First-principles data

r2SCAN gives VZnC (space group C2/m, No. 12) a density of 6.47 g/cm³, an energy above competing phases of 74 meV/atom, a cohesive energy of 4.92 eV/atom and a states at Fermi level of 0.41 per eV per atom.
r2SCAN predicts that Sc3MgSi (space group Cmcm, No. 63) has a density of 2.83 g/cm³, an energy above competing phases of 155 meV/atom, a cohesive energy of 3.99 eV/atom and a states at Fermi level of 0.80 per eV per atom.
r2SCAN gives Pt2TiGe (space group I4/mmm, No. 139) a density of 13.67 g/cm³, a cohesive energy of 5.69 eV/atom and a states at Fermi level of 0.294 per eV per atom.
r2SCAN predicts that TaMo2C2 (space group P63/mmc) has a density of 10.91 g/cm³, an energy above competing phases of 277 meV/atom, a cohesive energy of 6.97 eV/atom and a states at Fermi level of 0.55 per eV per atom.
r2SCAN+U gives Fe3O5 (space group C2/c, No. 15) a density of 4.99 g/cm³, an energy above competing phases of 88 meV/atom and a states at Fermi level of 0.01 per eV per atom.
r2SCAN predicts that YRuVO6 (space group P21/c) has a density of 5.55 g/cm³, an energy above competing phases of 128 meV/atom and a cohesive energy of 6.04 eV/atom.
r2SCAN+rVV10 gives Pt2In2Te5 (space group C2/m, No. 12) a density of 8.13 g/cm³, an energy above competing phases of 38 meV/atom, a cohesive energy of 3.76 eV/atom and a states at Fermi level of 0.18 per eV per atom.
optB86b-vdW predicts that SbBr3Cl6 (space group P-1) has a density of 3.07 g/cm³ and an energy above competing phases of 29 meV/atom.
r2SCAN gives YMo5 (space group C2/m, No. 12) a density of 8.62 g/cm³, an energy above competing phases of 66 meV/atom, a cohesive energy of 5.31 eV/atom and a states at Fermi level of 0.69 per eV per atom.
r2SCAN gives NaVS2 (space group I-42d, No. 122) a density of 2.43 g/cm³, an energy above competing phases of 141 meV/atom, a cohesive energy of 4.10 eV/atom and a states at Fermi level of 0.05 per eV per atom.
r2SCAN gives MnPdGe2 (space group Cmc21, No. 36) a density of 7.36 g/cm³, an energy above competing phases of 49 meV/atom, a cohesive energy of 4.03 eV/atom and a states at Fermi level of 0.34 per eV per atom.
r2SCAN predicts that BaAu3GaS4 (space group P212121, No. 19) has a density of 6.63 g/cm³, an energy above competing phases of 19 meV/atom and a cohesive energy of 3.87 eV/atom.
r2SCAN+rVV10 gives ScB3S6 (space group Pa-3, No. 205) a density of 2.77 g/cm³, an energy above competing phases of 80 meV/atom and a cohesive energy of 4.99 eV/atom.
r2SCAN+D4 gives LaZn3Bi2Sb (space group R3m) a density of 7.33 g/cm³, an energy above competing phases of 126 meV/atom and a states at Fermi level of 0.01 per eV per atom.
r2SCAN gives Ti3NbC4 (space group Cmmm) a density of 5.66 g/cm³, an energy above competing phases of 1 meV/atom, a cohesive energy of 7.29 eV/atom and a states at Fermi level of 0.23 per eV per atom.
r2SCAN gives Ga2Ge7 (space group P31m, No. 157) a density of 5.19 g/cm³, an energy above competing phases of 66 meV/atom, a cohesive energy of 3.58 eV/atom and a states at Fermi level of 0.37 per eV per atom.
r2SCAN gives Sr5VSb4 (space group R3, No. 146) a density of 4.85 g/cm³, an energy above competing phases of 46 meV/atom and a cohesive energy of 3.47 eV/atom.
r2SCAN predicts that Mo2Si (space group I4/mcm, No. 140) has a density of 8.44 g/cm³, an energy above competing phases of 61 meV/atom, a cohesive energy of 5.62 eV/atom and a states at Fermi level of 0.72 per eV per atom.
r2SCAN predicts that FeBe4Si (space group F-43m, No. 216) has a density of 4.06 g/cm³, an energy above competing phases of -27 meV/atom and a cohesive energy of 4.25 eV/atom.
r2SCAN+rVV10 gives AgAu6Zn2Al (space group P4/mmm, No. 123) a density of 14.86 g/cm³, an energy above competing phases of 14 meV/atom, a cohesive energy of 3.51 eV/atom and a states at Fermi level of 0.25 per eV per atom.
r2SCAN gives Al3Si (space group P21/m) a density of 2.64 g/cm³, an energy above competing phases of 96 meV/atom, a cohesive energy of 3.76 eV/atom and a states at Fermi level of 0.35 per eV per atom.
r2SCAN+U gives In2CrO3 (space group P21/c, No. 14) a density of 5.91 g/cm³, an energy above competing phases of 66 meV/atom and a states at Fermi level of 0.04 per eV per atom.
r2SCAN predicts that BaNdCuO2(BO3) (space group P4bm, No. 100) has a density of 6.33 g/cm³ and an energy above competing phases of -25 meV/atom.
r2SCAN gives MgVCrCuZnSn (space group C2/m) a density of 6.48 g/cm³, an energy above competing phases of 94 meV/atom, a cohesive energy of 3.14 eV/atom and a states at Fermi level of 0.34 per eV per atom.
r2SCAN predicts that ScAsO4 (space group I41/a) has a density of 4.93 g/cm³, an energy above competing phases of 10 meV/atom and a cohesive energy of 5.51 eV/atom.
r2SCAN gives ScW2N5 (space group P-1, No. 2) a density of 7.53 g/cm³, an energy above competing phases of 64 meV/atom, a cohesive energy of 6.32 eV/atom and a states at Fermi level of 0.06 per eV per atom.
r2SCAN gives SrNiAg (space group P21/m, No. 11) a density of 6.06 g/cm³, an energy above competing phases of 64 meV/atom, a cohesive energy of 3.23 eV/atom and a states at Fermi level of 0.56 per eV per atom.
r2SCAN predicts that Ni2Pd6H (space group Fm-3m) has a density of 10.82 g/cm³, an energy above competing phases of 53 meV/atom, a cohesive energy of 4.02 eV/atom and a states at Fermi level of 0.82 per eV per atom.
r2SCAN+rVV10 predicts that NbNi2As3 (space group C2/m) has a density of 7.76 g/cm³, an energy above competing phases of 124 meV/atom, a cohesive energy of 4.66 eV/atom and a states at Fermi level of 0.54 per eV per atom.
r2SCAN+rVV10 gives MnSb2Se5 (space group P1, No. 1) a density of 5.61 g/cm³, an energy above competing phases of 25 meV/atom, a cohesive energy of 3.23 eV/atom and a states at Fermi level of 0.10 per eV per atom.
r2SCAN+rVV10 gives TcCCl7 (space group P-1, No. 2) a density of 2.80 g/cm³, an energy above competing phases of 5 meV/atom and a cohesive energy of 3.32 eV/atom.
r2SCAN predicts that Co2In2Si3 (space group P-3m1) has a density of 6.32 g/cm³, a cohesive energy of 4.29 eV/atom and a states at Fermi level of 0.32 per eV per atom.